compound & space group & method & total magnetic moment per atom [μ_B/atom] \\
\hline
VPd$_{7}$ & Fm$\bar{3}$m, #225 & OFR2 & 0.2 \\